{"compound": "(1 1 0) Zr2S surface", "space_group": "Pnnm", "system": "Zr2S termination above Zr and, on the other side, S termination above Zr", "method": "r²SCAN", "mean surface energy [J/m²]": 1.55, "mean tensile surface stress averaged over directions [N/m]": 1.0}
{"compound": "(0001) Ti2Co3Ga surface", "space_group": "P-3m1", "system": "Ga termination above Co and, on the other side, Co termination above Ti", "method": "r²SCAN", "mean surface energy [J/m²]": 2.71, "mean tensile surface stress averaged over directions [N/m]": 1.0}
{"compound": "MgIr3Si7", "space_group": "R-3c", "system": "(0001) surface, ending in Mg over 3 Si and, on the other side, ending in 3 Si over Ir3Si", "method": "r²SCAN", "mean surface energy [J/m²]": 1.57, "mean tensile surface stress averaged over directions [N/m]": 0.3}
{"compound": "(1 0 -1) SrLaMgTaO6 surface", "space_group": "Pc", "system": "a half-occupied layer of O termination above O, O, SrLaMgTa, O, 2 O and O and, on the other side, O termination above a half-occupied layer of O and O", "method": "r²SCAN", "mean surface energy [J/m²]": 1.43, "mean tensile surface stress averaged over directions [N/m]": 0.3}